Within RPBE//r2SCAN+rVV10, the ligand transfer F* + AlH(CH3)2 → H* + AlF(CH3)2, which hands H to a top Al atom (originally bonded to 6 F) on α-AlF$_{3}$(01-12) at its sixfold-coordinated site (1.92 nm² supercell) (remark: r2SCAN+rVV10 missed its lab check on barriers; a higher saddle may lie on the way; a lower path may exist) is found to have a forward activation energy, relative to the initial state (IS) of 0.97 eV, a transition-state energy relative to the separated reactants of 0.29 eV, a backward barrier from the adsorbed product state of 2.04 eV and an overall activation energy with desorption included, taken as the largest climb from any state to a later one of 1.64 eV.